Calculated properties

[r2SCAN+rVV10] polar orthorhombic (Pca21) HfO2 with Gd on 6.25% of the cation sites and compensating vacancies on 1.56% of the O sites, clamped to the polar phase's (001) plane at -2% biaxial strain, in its own lowest orientation, one quasi-random Hf30Gd2O63 cell (remark: not checked against measurements): film energy relative to the polar orthorhombic phase (Pca2_1) film = -24.3 meV per formula unit
[DFT (LDA)] tetragonal P42/nmc HfO2 with Nd substituting 6.25% of the cation sites and charge-compensating vacancies on 1.56% of the O sites, polar-phase (111) in-plane lattice, ε∥ = -2%, this phase in its lowest-energy epitaxial orientation, single quasirandom Hf30Nd2O63 supercell (remark: the same calculation in r2SCAN+rVV10 missed its lab check; the tetragonal cell is distorted, and is tetragonal only on average): film energy relative to the polar orthorhombic phase (Pca2_1) film = -1.1 meV per formula unit
[DFT (LDA)] vacancy-compensated Sc-doped Hf0.5Zr0.5O2 (monoclinic, P21/c) with 12.5% Sc on cation sites and 3.12% vacancies on O sites, polar-phase (001) in-plane lattice, ε∥ = 0%, this phase in its lowest-energy epitaxial orientation, single quasirandom Hf14Zr14Sc4O62 supercell (remark: not checked against measurements): film energy relative to the polar orthorhombic phase (Pca2_1) film = -26.9 meV per formula unit
[DFT-PBEsol] vacancy-compensated Lu-doped ZrO2 in the antipolar Pbca structure, 6.25% Lu on cation sites, 1.56% V_O on O sites, polar-phase (001) in-plane lattice, ε∥ = +2%, this phase in its lowest-energy epitaxial orientation, single quasirandom Zr30Lu2O63 supercell (remark: not checked against measurements): film energy relative to the polar orthorhombic phase (Pca2_1) film = -16.9 meV per formula unit
[DFT-PBEsol] monoclinic (P21/c) HfO2 with La on 6.25% of the cation sites and Nb on 6.25% of the cation sites, clamped to the polar phase's (001) plane at +2% biaxial strain, in its own lowest orientation, one quasi-random Hf28La2Nb2O64 cell (remark: not checked against measurements): film energy relative to the polar orthorhombic phase (Pca2_1) film = -70.6 meV per formula unit
[HSE06 on r2SCAN+rVV10 geometries] antipolar orthorhombic (Pbca) ZrO2 with Be on 3.12% of the cation sites and compensating vacancies on 1.56% of the O sites, clamped to the polar phase's (111) plane at +2% biaxial strain, in its own lowest orientation, one quasi-random Zr31BeO63 cell (remark: not checked against measurements): film energy relative to the polar orthorhombic phase (Pca2_1) film = 25.3 meV per formula unit
[DFT-PBEsol] vacancy-compensated La-doped HfO2 (monoclinic, P21/c) with 6.25% La on cation sites and 1.56% vacancies on O sites, polar-phase (001) in-plane lattice, ε∥ = -2%, this phase in its lowest-energy epitaxial orientation, single quasirandom Hf30La2O63 supercell (remark: not checked against measurements): film energy relative to the polar orthorhombic phase (Pca2_1) film = -21.9 meV per formula unit
[HSE06 on r2SCAN+rVV10 geometries] vacancy-compensated La-doped ZrO2 in the antipolar Pbca structure, 6.25% La on cation sites, 1.56% V_O on O sites, polar-phase (111) in-plane lattice, ε∥ = -1%, this phase in its lowest-energy epitaxial orientation, single quasirandom Zr30La2O63 supercell (remark: not checked against measurements): film energy relative to the polar orthorhombic phase (Pca2_1) film = 0.8 meV per formula unit
[HSE06 on r2SCAN+rVV10 geometries] polar orthorhombic (Pca21) ZrO2 with Zn on 3.12% of the cation sites and compensating vacancies on 1.56% of the O sites, clamped to the polar phase's (111) plane at -2% biaxial strain, in its own lowest orientation, one quasi-random Zr31ZnO63 cell (remark: not checked against measurements): film energy relative to the polar orthorhombic phase (Pca2_1) film = 0.0 meV per formula unit
[HSE06 on r2SCAN+rVV10 geometries] antipolar orthorhombic (Pbca) ZrO2 with Ti on 12.5% of the cation sites, clamped to the polar phase's (001) plane at 0% biaxial strain, in its own lowest orientation, one quasi-random Zr28Ti4O64 cell (remark: not checked against measurements): film energy relative to the polar orthorhombic phase (Pca2_1) film = 9.7 meV per formula unit
[DFT (LDA)] tetragonal P42/nmc HfO2 with Al substituting 12.5% of the cation sites and charge-compensating vacancies on 3.12% of the O sites, polar-phase (111) in-plane lattice, ε∥ = -2%, this phase in its lowest-energy epitaxial orientation, single quasirandom Hf28Al4O62 supercell (remark: the same calculation in r2SCAN+rVV10 missed its lab check; a more distorted form of the stress-free polar phase is lower; the tetragonal cell is distorted, and is tetragonal only on average): film energy relative to the polar orthorhombic phase (Pca2_1) film = -73.9 meV per formula unit
[r2SCAN+rVV10] antipolar orthorhombic (Pbca) ZrO2 with Ga on 6.25% of the cation sites and compensating vacancies on 1.56% of the O sites, clamped to the polar phase's (111) plane at +1% biaxial strain, in its own lowest orientation, one quasi-random Zr30Ga2O63 cell (remark: not checked against measurements): film energy relative to the polar orthorhombic phase (Pca2_1) film = 6.7 meV per formula unit
[HSE06 on r2SCAN+rVV10 geometries] antipolar orthorhombic (Pbca) HfO2 with Mg on 6.25% of the cation sites and compensating vacancies on 3.12% of the O sites, clamped to the polar phase's (111) plane at -2% biaxial strain, in its own lowest orientation, one quasi-random Hf30Mg2O62 cell (remark: not checked against measurements): film energy relative to the polar orthorhombic phase (Pca2_1) film = -21.4 meV per formula unit
[HSE06 on r2SCAN+rVV10 geometries] tetragonal P42/nmc Hf0.5Zr0.5O2 with Mg substituting 3.12% of the cation sites and charge-compensating vacancies on 1.56% of the O sites, polar-phase (001) in-plane lattice, ε∥ = +1%, this phase in its lowest-energy epitaxial orientation, single quasirandom Zr16Hf15MgO63 supercell (remark: the same calculation in r2SCAN+rVV10 missed its lab check; the tetragonal cell is distorted, and is tetragonal only on average): film energy relative to the polar orthorhombic phase (Pca2_1) film = 44.5 meV per formula unit
[DFT (r2SCAN)] antipolar orthorhombic (Pbca) Hf0.5Zr0.5O2 with Er on 6.25% of the cation sites and compensating vacancies on 1.56% of the O sites, clamped to the polar phase's (001) plane at 0% biaxial strain, in its own lowest orientation, one quasi-random Hf15Zr15Er2O63 cell (remark: not checked against measurements): film energy relative to the polar orthorhombic phase (Pca2_1) film = -7.8 meV per formula unit
[DFT (r2SCAN)] monoclinic P21/c ZrO2 with uncompensated V_O on 1.56% of the O sites, clamping: polar-phase (001) plane at -2% biaxial strain, orientation: lowest in energy for this phase, cell: Zr32O63 (remark: not checked against measurements): film energy relative to the polar orthorhombic phase (Pca2_1) film = -35.5 meV per formula unit